Simulation summary

When an As dangling bond (backed by two Ga and one In) with S in place of the As near the interface of Al2O3 on In0.5Ga0.5As(110) (0.6 Å inside In$_{0.5}$Ga$_{0.5}$As from interface 1, the top In$_{0.5}$Ga$_{0.5}$As (110) surface capped by Al$_2$O$_3$) is calculated with HISS (remark: one site in one model; shallow levels aren't counted), the lowest-energy charge state over the entire In$_{0.5}$Ga$_{0.5}$As bandgap is 0.00 e.